With HSE06, we obtain for N at a substitutional site neighboring Sn at a substitutional site in diamond cubic Si (μ_tot(q = 0) = 1 μB, μ_tot(q = -1) = 0 μB) (remark: from an extrapolated curve; such barriers missed their lab check, and real ones can be far lower) a classical hole trapping barrier from configuration-coordinate potential energy curves, defect charge -1 before capture of 0.40 eV.
With HSE06, we obtain for a silicon dangling bond with two O back-bonds and one Si back-bond near the SiO2/Si(111) interface (1.4 Å into the amorphous SiO2 from interface 1, total charge 0, reaction: Si• + HCl → Si-Cl + H) (remark: one path at one site in one model; the released atom ends up bonded, not free; an end point may not be fully relaxed; the path dips below its start; not checked against measurements) an initial-state energy on the reaction path, measured from the bare neutral dangling bond and isolated HCl of 0.57 eV.
With PBEsol on HSE06 geometries, we obtain for Sc at a substitutional site in diamond (C) (charge 0, spin 1/2, about Cs symmetry, nucleus: Sc with 12 C at 1.86 to 2.64 Å, part of the defect, 1.86 Å from the atom with the most spin) (remark: transition-metal guests' couplings missed their lab check; the orbital term is left out, and may be large) an isotropic ⁴⁵Sc hyperfine coupling constant A_iso of -18.0 MHz and an anisotropic hyperfine constant b of ⁴⁵Sc (A∥ = a + 2b) of 56.5 MHz.
With HSE06 ΔSCF on r2SCAN+rVV10 geometries, we obtain for an O atom (in ClOS; bonded to S, and to Zr of the surface) of reacted SOCl2 (split into ClOS (on O and Zr) and Cl (on Zr)) on bare monoclinic ZrO2(-111) (coverage 0.75 per nm²) (remark: its lab check passed, but had no case like this; other products may be lower) an E_B(O 1s) (adsorbate-free surface E_vac = 0, calibrated to one experimental line) of 537.68 eV and a ΔBE(O 1s) vs. the substrate peak of 2.50 eV.